{"compound": "gaseous [LiBr]2", "system": "name: lithium bromide dimer", "method": "ωB97M-V without VV10//ωB97X-D3(BJ)", "remark": "not checked against measurements", "static electronic polarizability (α_xx + α_yy + α_zz)/3 [Å^3]": 9.47}